Formula & Case & Method & d_min(Ir–Ir) [Å] & Longest Ir–Ir bond length [Å] & Surface–adsorbate Ir–O bond length [Å] \\
\hline
clean Ir(111) & surface Ir atom (bonded to 9 Ir, and to O of the adsorbate; 0.1 Å above the adsorbate-free surface's top heavy atom) beside intact adsorbed SiMe3(OMe), areal coverage of 0.98 per square nanometer & r²SCAN+rVV10 & 2.71 & 2.73 & 2.38 \\